Within evGW@r2SCAN, tin disulfide (SnS<sub>2</sub>) (P-6m2) (remark: doubtful) is found to have an Im(ñ) at 589 nm of 0.084.
Within N12-SX, KBaHgSb (potassium barium mercury antimonide) (P-43m) (remark: doubtful) is found to have an Im(ñ) at 589 nm of 2.577.